Simulation summary

Within rev-vdW-DF2, YGaAl4N6 (space group Cm) (+1% biaxial strain in the (001) plane) (remark: doubtful) is found to have a hole effective mass mh* harmonically averaged over directions of 2.042 m_e.

Within LAK, GeSi3O8 (space group C2) (+2% biaxial strain in the (001) plane) is found to have a hole effective mass mh* harmonically averaged over directions of 2.372 m_e.

Within r2SCAN, HfGeO4 (space group Cmmm) is found to have a hole effective mass mh* harmonically averaged over directions of 1.718 m_e.

Zr6TiGeO16 (space group C2) (-2.4% biaxial strain in the (001) plane) was studied in PBE, where its hole effective mass mh* harmonically averaged over directions equals 1.962 m_e, its strain-induced change in total energy equals 8.659 meV per atom and its average of the two in-plane principal stresses (tension taken as positive) equals -5.242 GPa.

Within r2SCAN, wurtzite BN (+3% uniaxial strain along [0001]) is found to have a hole effective mass mh* harmonically averaged over directions of 0.662 m_e, a strain-induced change in total energy of 16.14 meV per atom and a longitudinal stress in uniaxial tension (+) or compression (−) of 28.03 GPa.

W2Mo2Se5Te3 (space group P3m1) was studied in optB88-vdW (remark: doubtful: the gap is so narrow that the bands may be inverted), where its hole effective mass mh* harmonically averaged over directions equals 1.035 m_e.

Within PBE, Sn2SiGeO8 (space group Immm) (-2.25% biaxial strain in the (001) plane, other dimensions held) is found to have a hole effective mass mh* harmonically averaged over directions of 1.356 m_e.

Within rev-vdW-DF2, YScGa4N6 (space group Cm) (remark: doubtful) is found to have a hole effective mass mh* harmonically averaged over directions of 1.481 m_e.

Within PBE, Al2PAs (space group R3m) is found to have a hole effective mass mh* harmonically averaged over directions of 0.277 m_e, a shear modulus (VRH average) of 43.33 GPa, a Hill Young's modulus EH of 108.9 GPa, a single-crystal elastic constant C11 of 140.3 GPa and a single-crystal elastic constant C12 of 46.05 GPa.

Within vdW-DF-C09, Sr2SnZrO6 (space group Amm2) (at 4 GPa) (remark: doubtful) is found to have a hole effective mass mh* harmonically averaged over directions of 1.311 m_e.

Ba2LaNbS6 (space group C2/m) (+1.6% biaxial strain in the (001) plane, other dimensions held) was studied in PBE, where its hole effective mass mh* harmonically averaged over directions equals 1.372 m_e, its strain-induced change in total energy equals 4.843 meV per atom and its average of the two in-plane principal stresses (tension taken as positive) equals 1.833 GPa.

Within r2SCAN, KMgScN2 (space group P-4m2) is found to have a hole effective mass mh* harmonically averaged over directions of 1.696 m_e, a shear modulus (VRH average) of 23.57 GPa, a Hill Young's modulus EH of 61.22 GPa, a single-crystal elastic constant C11 of 133.9 GPa and a single-crystal elastic constant C12 of 58.23 GPa.

Within PBE, LiMg6GaO8 (space group P4/mmm) (+2% uniaxial strain along [110]) (remark: doubtful) is found to have a hole effective mass mh* harmonically averaged over directions of 1.460 m_e.

Within r2SCAN, LuAg2FeO4 (space group C2/m) (remark: doubtful) is found to have a hole effective mass mh* harmonically averaged over directions of 1.672 m_e.

Within PBE, orthorhombic NaH2N (+1.5% uniaxial strain along [001]) (remark: doubtful) is found to have a hole effective mass mh* harmonically averaged over directions of 2.294 m_e.

Within PBE, La2HgSnO6 (space group R-3) (remark: doubtful) is found to have a hole effective mass mh* harmonically averaged over directions of 1.614 m_e.

YAlTaNbO8 (space group P2) (+2% uniaxial strain along [010], other dimensions held) was studied in PBE, where its hole effective mass mh* harmonically averaged over directions equals 1.820 m_e, its strain-induced change in total energy equals 2.563 meV per atom and its longitudinal stress in uniaxial tension (+) or compression (−) equals 3.756 GPa.

CrVO4-III was studied in SCAN (remark: not the ground state; doubtful), where its hole effective mass mh* harmonically averaged over directions equals 2.151 m_e.

ScTaO4 (space group P21) (+4.5% biaxial strain in the (100) plane) was studied in r2SCAN, where its hole effective mass mh* harmonically averaged over directions equals 1.053 m_e.

CdZn3O4 (space group Cm) was studied in r2SCAN, where its hole effective mass mh* harmonically averaged over directions equals 0.420 m_e.

Ga5AlAs6 (space group C222) (-1% biaxial strain in the (001) plane) was studied in PBE, where its hole effective mass mh* harmonically averaged over directions equals 0.074 m_e, its strain-induced change in total energy equals 1.643 meV per atom and its average of the two in-plane principal stresses (tension taken as positive) equals -1.097 GPa.

Within SCAN, β-GaSe (space group P63/mmc) (+1.12% shear strain between [1-100] and [0001]) is found to have a hole effective mass mh* harmonically averaged over directions of 0.262 m_e. Measurements on unstrained GaSe (hexagonal, P63/mmc) find a hole mass of 0.2 m_e (along c).

PbHfO2S (space group P4/mmm) (at 3 GPa) was studied in PBE, where its hole effective mass mh* harmonically averaged over directions equals 0.294 m_e.

SnGe3O8 (space group Immm) was studied in vdW-DF-cx, where its hole effective mass mh* harmonically averaged over directions equals 1.369 m_e.